Computed values

[HSE06 hybrid DFT] Ga-site Fe near the a-Al2O3/a-InGaZnO4 interface, 0.4 Å into the amorphous InGaZnO4 from interface 2, at a site bonded to 5 O (remark: one site in one model; includes rebonding): unrelaxed trap level (+1 → 0, initial-state geometry) above the valence band top of amorphous InGaZnO4 = 2.60 eV, lattice relaxation energy following the vertical +1 → 0 transition = 1.47 eV, mass-weighted atomic displacement on charge capture or emission, ΔQ (+1/0) = 13.3 amu^½ Å